Simulation summary

compound & space group & system & theory & density of states within about 0.2 eV of the Fermi level [states/eV per atom] & energy relative to the unstrained cell [meV/atom] & mean in-plane stress, positive in tension [GPa] \\
\hline
MgLaNi2P2 & P-3m1 & -1.5% biaxial strain in the (11-20) plane, other dimensions held & r²SCAN & 0.453 & 6.183 & -4.332 \\